First-principles data

DFT-r2SCAN run on ordered GaTe0.25Se0.25S0.5 (space group Fmm2, no. 42), -1.5% axial strain in the [001] direction finished: elastic strain energy = 0.592 meV/atom, σ (uniaxial, tension positive) = -0.378 GPa
DFT (LDA) run on GeSiO4 (space group Cmmm), +1% uniaxial strain along [010] finished: elastic strain energy = 1.175 meV/atom, σ (uniaxial, tension positive) = 5.113 GPa
DFT-PBEsol run on ordered Sn0.25Si1.75GeC (space group P3m1, no. 156), +1.6% biaxial (0001) strain at constant perpendicular cell length (remark: doubtful) finished: elastic strain energy = 5.489 meV/atom
Stillinger-Weber (force field) run on Cd6 S1 Se5 (space group P3m1, no. 156), +3.38% [0001]/[11-20] shear strain finished: elastic strain energy = 2.934 meV/atom, shear stress = 1.019 GPa
SevenNet-l3i5 (machine-learned potential) run on Co1 Mn1 O6 Sr2 (space group P4/mmm, no. 123), -3% axial strain in the [110] direction finished: elastic strain energy = -4.967 meV/atom, σ (uniaxial, tension positive) = -0.744 GPa
DFT-r2SCAN run on F4 Pb1 Sn1 (space group C2221, no. 20), -2% (010) biaxial strain finished: elastic strain energy = 5.683 meV/atom, average in-plane normal stress (+ tensile, − compressive) = -2.158 GPa
DFT (LDA) run on chalcopyrite CuGaSe2 (space group I-42d), +0.75% biaxial strain in the (001) plane finished: elastic strain energy = 0.635 meV/atom, average in-plane normal stress (+ tensile, − compressive) = 0.668 GPa
MACE-MPA-0 (machine-learned potential) run on tetragonal BaNi2As2, +1.5% (001) biaxial strain finished: elastic strain energy = 2.213 meV/atom, average in-plane normal stress (+ tensile, − compressive) = 1.187 GPa
DFT-PBE run on Nb3VC2 (space group P3m1), +3.6% shear strain between [0001] and [11-20] finished: elastic strain energy = 1.411 meV/atom, shear stress = 1.446 GPa
DFT-PBEsol run on ScInAl2N4 (space group P2/m), +1.2% shear strain between [001] and [010] finished: elastic strain energy = 0.773 meV/atom, shear stress = 2.043 GPa
EAM (force field) run on Au4Ag (space group C2/m), +1.5% uniaxial strain along [010], other dimensions held finished: elastic strain energy = 2.316 meV/atom, σ (uniaxial, tension positive) = 2.834 GPa
DFT (LDA) run on Ba1 Cu3 O4 (space group Cmmm, no. 65), +3% (001) biaxial strain (remark: doubtful) finished: elastic strain energy = 27.98 meV/atom